(ethylcyclopentadienyl)(pyrrolyl)ruthenium adsorbed on a full inhibitor layer of (dimethylamino)trimethylsilane (bound by SiMe3(NMe2) → SiC5H14N* + ½ H2; 1.9 per nm²) on clean (0001) surface of ruthenium (1.57 nm² supercell) was studied in r2SCAN+rVV10, where its shortest distance from the molecule's Ru to an inhibitor's H equals 3.02 Å, its height of the precursor's Ru above the undisturbed layer's top heavy atom equals 1.7 Å and its net Bader charge of the adsorbed molecule equals 0.00 e.

Within r2SCAN+rVV10, bis(ethylcyclopentadienyl)ruthenium adsorbed on a full inhibitor layer of aniline (bound by aniline → C6H6N* + ½ H2; 4.5 per nm²) on pristine (100) surface of TiN (1.78 nm² supercell) is found to have a shortest distance from the molecule's Ru to an inhibitor's H of 3.14 Å, a height of the precursor's Ru above the undisturbed layer's top heavy atom of 3.5 Å and a net Bader charge of the adsorbed molecule of 0.01 e.